Simulation summary

* am-SiO₂ with a surface OH concentration of 4.1 per nm², O atom (in a molecule with no bond to the surface; bonded to C and Si) of intact adsorbed Si(nPr)(OMe)3, coverage = 0.69/nm2: HSE06 ΔSCF on r2SCAN+rVV10 geometries (remark: its lab check passed, but had no case like this; one small patch, and a learned potential made the glass; the surface is metastable, as it has a lower form) O 1s XPS peak position on a binding-energy scale zeroed at the adsorbate-free surface's vacuum level and calibrated with one measured line 537.86 eV, O 1s binding energy shift relative to the substrate peak -0.31 eV